monoclinic CuNbTe2 (P21/m, No. 11) by PBEsol+DMFT at 600 K with a fixed double counting => spectral weight on magnetic ions normalised to the total at the poorer edge of the DMFT energy gap, assigned 0 if there is no gap or a broad band sets it 0.00 %
K2NaAlO3 (C2/m) by r²SCAN => V/N 15.5 Å^3/atom
half-Heusler YPdSb by r²SCAN => bulk modulus K 96 GPa
monoclinic LiSbS2 (C2/c, No. 15) by r²SCAN => formation energy -0.77 eV atom⁻¹
tetragonal AgAu7Al2 (I4/mmm, No. 139), (103) slab by r²SCAN => work function 4.79 eV
monoclinic SrZrGeO5 (C2/c, No. 15) by r2SCAN+rVV10 => ρ 4.93 g/cm^3, formation energy with respect to competing phases -2 meV/atom, cohesive energy Ec 6.31 eV atom⁻¹
TeO3 (R-3c) by diffusion Monte Carlo on cohesion (with LDA's fixed nodes, against r2SCAN) => DMC correction to the cohesive energy -0.36 eV atom⁻¹
wurtzite HgSe, (10-10) slab by r2SCAN+rVV10 => ionization energy 5.49 eV; vs experiment: HgSe (F-43m): ionisation energy 5.8 eV (photoelectric threshold)